Simulation summary

## amorphous-phase Ga$_2$O$_3$, Ga atom (bonded to 4 O; 3.59 Å from the defect) at an O vacancy holding two H (charge +2; as one H on metal and a hydroxyl; the missing O was bonded to 4 Ga; nearest metals Ga at 1.8 Å, Ga at 2.1 Å, Ga at 2.2 Å, Ga at 2.4 Å and Ga at 3.3 Å)
DFT (r2SCAN) results
remark: such values missed their lab check; a learned potential made the glass
⁷¹Ga quadrupole coupling constant (C_Q): -17.8 MHz
electric field gradient asymmetry parameter: 0.77

## amorphous InGaZnO4 of low density (5.53 g/cm³), Ga atom (bonded to 4 O; 3.25 Å from the defect) at interstitial H (charge -1; as H on metal; nearest metals In at 1.8 Å, In at 2.3 Å, Ga at 3.2 Å, Zn at 3.5 Å and Ga at 3.5 Å)
DFT (r2SCAN) results
remark: such values missed their lab check; a learned potential made the glass; usually not the lowest form at this charge
⁷¹Ga quadrupole coupling constant (C_Q): -12.3 MHz
electric field gradient asymmetry parameter: 0.52

## amorphous indium gallium zinc oxide with an atomic ratio of In:Ga:Zn = 1:4:1, Ga atom (bonded to 5 O; 2.39 Å from the defect) at an O vacancy holding two H (charge 0; as two H on metals; the missing O was bonded to 3 Ga; nearest metals Ga at 1.8 Å, Ga at 2.0 Å, Ga at 2.4 Å, Ga at 2.8 Å and Zn at 3.2 Å)
DFT (r2SCAN) results
remark: such values missed their lab check; a learned potential made the glass
⁷¹Ga quadrupole coupling constant (C_Q): 20.6 MHz
electric field gradient asymmetry parameter: 0.72

## amorphous indium gallium zinc oxide with an atomic ratio of In:Ga:Zn = 2:2:1, Ga atom (bonded to 4 O; 3.11 Å from the defect) at interstitial H (charge -1; as H on metal; nearest metals Zn at 1.8 Å, In at 1.8 Å, Ga at 2.5 Å, Ga at 3.1 Å and In at 3.2 Å)
HSE06 on r²SCAN geometries results
remark: such values missed their lab check; a learned potential made the glass; usually not the lowest form at this charge
⁷¹Ga quadrupole coupling constant (C_Q): 27.9 MHz

## indium gallium oxide (amorphous, 1 In per 2 Ga), Ga atom (bonded to 5 O; 3.64 Å from the defect) at an O vacancy (charge 0; the missing O was bonded to 4 Ga; nearest metals Ga at 1.8 Å, Ga at 2.1 Å, Ga at 2.3 Å, Ga at 2.3 Å and Ga at 3.2 Å)
HSE06 on r²SCAN geometries results
remark: such values missed their lab check; a learned potential made the glass
⁷¹Ga quadrupole coupling constant (C_Q): -16.4 MHz

## amorphous indium gallium zinc oxide with an atomic ratio of In:Ga:Zn = 1:3:2, Ga atom (bonded to 4 O; 3.61 Å from the defect) at an O vacancy holding one H (charge +1; as H on metal; the missing O was bonded to 1 In, 1 Ga and 2 Zn; nearest metals Ga at 1.8 Å, Zn at 1.9 Å, In at 2.4 Å, Zn at 2.6 Å and Ga at 3.6 Å)
HSE06 on r²SCAN geometries results
remark: such values missed their lab check; a learned potential made the glass
⁷¹Ga quadrupole coupling constant (C_Q): 28.9 MHz

## amorphous In-Ga-Zn oxide (In:Ga:Zn = 2:1:1), Ga atom (neighbours O at 1.83, 1.87 and 1.92 Å; H at 1.60 Å; nearest metal In at 2.97 Å; 1.6 Å from the defect) at an O vacancy holding one H (charge +1; as H on metal; the missing O was bonded to 1 In, 1 Ga and 1 Zn; nearest metals Ga at 1.8 Å, In at 2.3 Å, Zn at 2.6 Å, Ga at 3.3 Å and Zn at 3.5 Å)
LAK on r²SCAN geometries results
remark: such values missed their lab check; a learned potential made the glass
⁷¹Ga quadrupole coupling constant (C_Q): 21.5 MHz
electric field gradient asymmetry parameter: 0.48

## amorphous indium gallium zinc oxide with an atomic ratio of In:Ga:Zn = 4:2:3, Ga atom (bonded to 4 O; 3.33 Å from the defect) at interstitial H (charge +1; as a hydroxyl; nearest metals Zn at 2.5 Å, In at 2.6 Å, In at 2.9 Å, In at 3.1 Å and Ga at 3.2 Å)
LAK on r²SCAN geometries results
remark: such values missed their lab check; a learned potential made the glass
⁷¹Ga quadrupole coupling constant (C_Q): 16.9 MHz